When CdZn2PBr3 (Pm) is calculated with r²SCAN+rVV10, the formation energy is -0.7 eV per atom.
We ran HSE06+D3 on LiOCN (R3m) and found that its formation energy is -1.0 eV per atom.
When Bi2TaSbO8 (P-1) is calculated with HSE, the formation energy is -1.8 eV per atom.
When Y3RhSi3 (C2/m) is calculated with r²SCAN+rVV10, the formation energy is -1.0 eV per atom.
When Ba3BiBr3 (Pm-3m) is calculated with r²SCAN+rVV10, the formation energy is -2.0 eV per atom.
When ordered GeTe0.8S0.2 (R3m) is calculated with r²SCAN+D4, the formation energy is -0.1 eV per atom.
When LaSbO4 (C2/c) is calculated with r²SCAN, the formation energy is -2.5 eV per atom.
We ran r²SCAN on MnRuAs (P-62m) and found that its formation energy is -0.4 eV per atom.
We ran r²SCAN on Mo2CuBe3 (R-3m) and found that its formation energy is -0.2 eV per atom.
When LuZn2In (Fm-3m) is calculated with r²SCAN, the formation energy is -0.3 eV per atom.
When Hg2TaOF5 (P-1) is calculated with r²SCAN+D4, the formation energy is -2.5 eV per atom.
We ran GGA-PBEsol on Zr2SiSb3 (P21/m) and found that its formation energy is -0.6 eV per atom.
We ran r²SCAN on Na2Ga3N3 (P3m1) and found that its formation energy is -0.4 eV per atom.
We ran r²SCAN+rVV10 on Nb2TeI3 (C2/m) and found that its formation energy is -0.6 eV per atom.
We ran r²SCAN+rVV10 on Na2Sn(OH)6 (R-3) and found that its formation energy is -1.5 eV per atom.
We ran r²SCAN on CaPb2Br6 (Immm) and found that its formation energy is -1.4 eV per atom.
We ran r²SCAN+rVV10 on Sr3OI4 (P-1) and found that its formation energy is -2.2 eV per atom.
We ran r²SCAN on Li3Ga4 (P-4m2) and found that its formation energy is -0.3 eV per atom.
We ran r²SCAN+rVV10 on SnGeOF2 (C2/m) and found that its formation energy is -1.9 eV per atom.
When YHgPb (P-62m) is calculated with r²SCAN, the formation energy is -0.4 eV per atom.
We ran r²SCAN+rVV10 on BaSnN2 (R-3m) and found that its formation energy is -0.3 eV per atom.
When ScCoP (Pnma) is calculated with GGA-PBEsol, the formation energy is -1.3 eV per atom.
When Rb5LaO4 (Pmmn) is calculated with r²SCAN, the formation energy is -1.8 eV per atom.
We ran r²SCAN+rVV10 on Ba3H2S2Br4 (R3m) and found that its formation energy is -1.9 eV per atom.